DFT results

alpha-cobalt in P6₃/mmc
functional: PET-OMat-S (machine-learned potential)
shear modulus (Hill average): 93.17 GPa
Young's modulus (Hill average): 231.7 GPa
elastic constant C11: 285.3 GPa
elastic constant C12: 100.9 GPa
elastic constant C13: 65.64 GPa
elastic constant C33: 320.7 GPa
experimental value: shear modulus 80 GPa (298 K), Young's modulus 213 GPa, C11 307.1 GPa (hcp, single crystal, 298 K, adiabatic), C12 165 GPa (single crystal, 298 K), C13 103 GPa (hcp), C33 373.6 GPa (hcp)